Ru_4/θ-TaN(0001) with 1 ML NH occupying the next N sites (lowest-energy structure found, unreacted with the surface) was studied in RPBE (remark: the same calculation in r2SCAN+rVV10 missed its lab check; the intact adatom is only metastable; rests on an intact structure that is metastable against reacting with the surface; an idealized termination), where its per-atom dissociation energy of the supported cluster into isolated adatoms equals 1.23 eV and its binding energy of one atom to the rest of the adsorbed cluster, relative to an isolated adatom (positive if bound) equals 2.09 eV.
The adsorbed product of the step O-H* + Si2Cl6 → O-Si(SiCl3)Cl2* + HCl (SiCl3 = trichlorosilyl) on hydroxylated β-Ga2O3(010) surface with 5.8 terminal and 5.8 bridging OH groups per nm² (coverage 0.73 × 10¹⁴ cm⁻²) was studied in r2SCAN on r2SCAN+rVV10 geometries (remark: the product may have lower forms), where its vacuum level with the adsorbate relative to that of the adsorbate-free surface equals 0.58 eV.
Within r2SCAN+rVV10, the etch step PF3(g) → F (on 1 Si) + PF2 (on 1 N and 1 Si) (PF3 breaking its P-F bond) on pristine β-Si3N4(0001) (1.50 nm² supercell) (remark: the surface is metastable, as it has a lower form) is found to have a computed electronic gap of the starting thin slab model, counting surface states of 2.87 eV and a computed band gap of the thin slab with adsorbed products, including surface states of 2.87 eV.
An ordered monolayer of the sulfonic acid C18H38O3S (R-SO3H → RSO3* + H*, R = octadecyl, H* on a surface anion) on bare (10-10)-oriented GaN surface (grafting density 2.43 molecules/nm², 2 per simulation cell) was studied in rev-vdW-DF2 (remark: this kind of calculation missed its lab check), where its film thickness from the topmost atom of the uncoated substrate to the topmost atom of the monolayer, ignoring hydrogen equals 12.7 angstrom.
Within HSE06 on r2SCAN geometries, a Ga atom (bonded to 5 O; 2.48 Å from the defect) at an O vacancy (charge +2; the missing O was bonded to 3 Ga; nearest metals Ga at 1.8 Å, Ga at 2.0 Å, Ga at 2.3 Å, Ga at 2.5 Å and Ga at 3.2 Å) in amorphous InGaO_x (In/Ga = 1/5) (remark: such values missed their lab check; a learned potential made the glass; includes a lasting rearrangement of the glass) is found to have a ⁷¹Ga quadrupolar coupling constant C_Q of 22.9 MHz.
P21/c monoclinic HfO2 with cation-site Al (6.25%) and anion-site H (3.12%) (unstressed, disorder represented by a single Hf30Al2O62H2 quasirandom cell) was studied in HSE06 on r2SCAN+rVV10 geometries (remark: not checked against measurements), where its energy relative to the polar orthorhombic Pca2_1 phase equals -60.3 meV per formula unit.
the CH3C(O)OOH + Ge(GeH3)2(OGeH3)2 reaction yielding CH3COOH + Ge(GeH3)(OGeH3)3 in water (non-ionized species at 1 mol·L⁻¹ in pure water, solvent not modeled explicitly) was studied in PBE0-D3(BJ)/SMD//B3LYP-D4 (remark: checked against only a few measurements), where its reaction Gibbs energy ΔrG at 25 °C equals -361.9 kJ mol⁻¹.
Within HSE06, the Hf_Al–Y_Al center in α-Al2O3 (lowest-energy configuration for each charge state) (remark: the supercell may bias an open shell's anisotropy; not checked against measurements) is found to have an ε(+1/0) − E_VBM at ΔV/V = -1.5% (hydrostatic) of 6.548 eV, an ε(+1/0) − E_VBM at ΔV/V = +1.5% (hydrostatic) of 6.443 eV, a thermodynamic transition level ε(+1/0) relative to the valence band maximum under -2% biaxial strain in the (001) plane of 6.565 eV, a thermodynamic transition level ε(+1/0) relative to the valence band maximum under +2% biaxial strain in the (001) plane of 6.191 eV, a thermodynamic transition level (+1/0) relative to the valence band maximum, uniaxial stress along [100] giving -1% strain, energetically preferred orientation of 6.506 eV and a thermodynamic transition level (+1/0) relative to the valence band maximum, uniaxial stress along [100] giving +1% strain, energetically preferred orientation of 6.441 eV.